[the study of adsorption in HSE06+D4 (starting from r2SCAN+rVV10's structures)] TaRuSb(110) (#216), slab: large: NH3 adsorption energy (HSE06+D4) = -1.51 eV
[the study of adsorption in HSE06+D4 (starting from r2SCAN's structures)] MnPdO4 (P21/c), (11-1) surface: NH3 adsorption energy (HSE06+D4) = -2.27 eV